Simulation summary

Compound & Symmetry & Method & ΔH$_{f}$ [eV per atom] \\
\hline
HgCd2S3 & P3m1 & DFT-LDA & -0.55 \\
Li$_{5}$Ba & P6/mmm, #191 & MACE-MPA-0 (machine-learned potential) & 0.02 \\